[r2SCAN+rVV10//rev-vdW-DF2] elementary step COH* → CO* + H* at the Si/Ti-terminated (0001) surface of Ti5Si3 (remark: the same calculation in rev-vdW-DF2 missed its lab check; run without spin, with rev-vdW-DF2's change with spin added; the program warned about an electronic state): activation barrier from the adsorbed reactant = 0.36 eV
[DFT (r2SCAN)] cubic gallium arsenide, Si(i) migration, path: the lowest for long-range travel, charge 0: migration barrier = 0.75 eV
[a collision-limit estimate on PBE0-D3(BJ)] gas-phase reaction NbCl5(AsH3) → NbCl5 + AsH3 (remark: not checked against measurements): log10 of an upper bound on the high-pressure rate constant in s⁻¹ (200 °C) = 12.1, log10 of an upper bound on the high-pressure rate constant in s⁻¹ (300 °C) = 13.0
[optB88-vdW on rev-vdW-DF2 geometries] bare Rh(111), ordered monolayer of the amine C6H7N (R-NH2 → RNH2*, R = phenyl), 3.22 molecules per nm², 1 per cell (remark: this kind of calculation missed its lab check; such changes were mostly too negative; noisy by about 0.05 eV): change in work function on coating = -2.14 eV
[r2SCAN+rVV10] clean Pt(111) surface, Cl atom (in Cl3Ti; bonded to Ti, and to Pt of the surface; one of 2 alike) of the adsorbed product of the step TiCl4 → TiCl3* + Cl*, coverage = 0.94/nm2 (remark: the program warned about the relaxation's electronic state; the product may have lower forms): bond length Cl-Ti = 2.26 Å, bond length Cl-Pt (to the surface) = 2.64 Å, height above the adsorbate-free surface's top heavy atom = 2.7 Å
[PBE0-D3(BJ)//ωB97X-D3(BJ)] gas-phase dissociative ionization e⁻ + PtCl2(tmeda) → PtCl(tmeda)⁺ + Cl + 2 e⁻, tmeda: tetramethylethylenediamine (remark: not checked against measurements): thermochemical threshold energy at 0 K = 9.87 eV
[r2SCAN+rVV10//rev-vdW-DF2] reaction Al(CH3)2Cl* → Al(CH3)Cl* + CH3* on Al-terminated γ-TiAl(110) precovered with 7.3 Br per nm², supercell area of 1.37 nm² (remark: the same calculation in rev-vdW-DF2 missed its lab check on clean surfaces' barriers; the layer has a lower arrangement that the search missed; the barrier may be too high, as the path starts above the reactants' lowest state; the surface itself rearranges; may include a further rebuilding of the surface; the slab's lower magnetic state isn't used; it binds differently on the clean surface): energy of the transition state less that on the clean surface, both relative to the gas = 0.89 eV
[DFT (r2SCAN)] amorphous In-Zn oxide (In:Zn = 2:1), In atom (with a share of the trapped electrons; neighbours O at 2.11, 2.13 and 2.25 Å; nearest metal In at 2.80 Å; 1.73 Å from the defect) at an O vacancy (charge 0; the missing O was bonded to 3 In; nearest metals In at 1.7 Å, In at 2.3 Å, In at 2.5 Å, In at 3.0 Å and In at 3.2 Å) (remark: such values missed their lab check, which had only other elements; a learned potential made the glass; the structure isn't a minimum in HSE06): quadrupole coupling C_Q of ¹¹⁵In = -269 MHz, field-gradient asymmetry η = 0.74
[CCSD(T)//ωB97X-D3(BJ)] the gas-phase insertion SiH2I2 + SiF2 → SiHF2SiHI2: reaction enthalpy at 298 K = -125.7 kJ/mol
[PBEsol at r2SCAN's lattice] gallium antimonide-I, Be incorporated on the Ga sublattice, Td configuration in charge state -1: mean distance from Be to 4 Sb neighbours (for the defect's Be, 64-site cell, one k-point) = 2.475 Å
[PBE0-D3(BJ)/SMD//B3LYP-D4] wet-chemical oxidation of the germanium–silicon bond in GeH2F–SiH3 (SiGe cluster model) by aqueous peracetic acid, explicit solvation by 3 extra waters, 1 molar etchant, oxidation in more than one elementary step (remark: this method missed its lab check; ωB97M-V's barriers for Ge and SiGe are far above those from measured etch rates): Gibbs energy barrier at 25 °C (largest rise from the reactants or any minimum reached first) = 83.9 kJ/mol, log10 of the Eyring rate per bond in s⁻¹ (25 °C, 1 mol/L of etchant) = -1.9
[PBEsol on HSE06 geometries] C [Fd-3m], Ag on C's site, charge +1, spin 1, about C3v symmetry, nucleus: Ag with 12 C at 1.89 to 2.59 Å, part of the defect, 1.89 Å from the atom with the most spin: net spin on the atom (in its Voronoi cell) = 0.315 electrons